low-density amorphous structure of InGaZnO4 at 5.24 grams per cubic centimetre, In atom (bonded to 4 O; to 5 O without the defect; 2.44 Å from the defect) at an O vacancy holding one H (charge +1; as H on metal; the missing O was bonded to 1 In, 2 Ga and 1 Zn; nearest metals Ga at 2.0 Å, Ga at 2.0 Å, Zn at 2.1 Å, In at 2.4 Å and Zn at 3.7 Å)
functional: r²SCAN
remark: such values missed their lab check, which had only other elements; a learned potential made the glass; the structure isn't a minimum in HSE06
quadrupole coupling C_Q of ¹¹⁵In: -265 MHz
field-gradient asymmetry η: 0.86